First-principles data

Calculations on the Ga_Al centre near the interface of Al2O3-capped GaN(0001) (interface 2, GaN (000-1) (N face)/amorphous Al2O3, d = 1.1 Å into the Al2O3, site bonded to 1 N + 4 O atoms) with HSE06 (remark: one site in one model; this method missed its lab check) yield an isotropic N-14 hyperfine coupling constant of the atom with the largest spin density, charge state +1 of 29.3 MHz.

Calculations on a Ga vacancy near the SiO2/GaN(1-100) interface (6.3 Å from the interface 1 plane, in GaN, coordinated to 4 N) with HSE06 (remark: one site in one model; this method missed its lab check) yield an isotropic N-14 hyperfine coupling constant of the atom with the largest spin density, charge state -2 of 39.1 MHz.

With HSE06, we obtain for a vacant O site with 2 of the surrounding O atoms replaced by 2 N near the SiO2/InGaZnO4 interface (both amorphous, model 2) (6.6 Å deep in a-InGaZnO4, measured from interface 1) (remark: one site in one model; involves a charge at which two N have bonded as N2 or its anion; this method missed its lab check) an isotropic N-14 hyperfine coupling constant of the atom with the largest spin density, charge state +3 of 39.0 MHz.

Calculations on a near-interface N dangling bond back-bonded to three Ga atoms in Si3N4/GaN(1-100) (distance from interface 1 into the GaN: 0.8 Å) with HSE06 (remark: one site in one model; this method missed its lab check) yield an isotropic N-14 hyperfine coupling constant of the atom with the largest spin density, charge state +1 of 17.0 MHz.